1. CoCu2Al4 (space group C2/m), +1% biaxial strain in the (001) plane: DFT-PBEsol volume 13.3 A^3/atom
2. PuGa (space group I4/mmm, no. 139), +2.25% [110] uniaxial strain: DFT (LDA) (remark: doubtful: it relaxed to a cell whose proportions differ from the given one's by over 8%) volume 18.9 A^3/atom
3. FeGaO$_{4}$ (space group I4$_{1}$md, no. 109), under biaxial strain of +0.8% in the (001) plane: DFT (r2SCAN) (001) out-of-plane strain -0.474 %
4. ZrNi2In3 (space group P6/mmm): DFT-PBEsol formation energy from the elements -0.06 eV/atom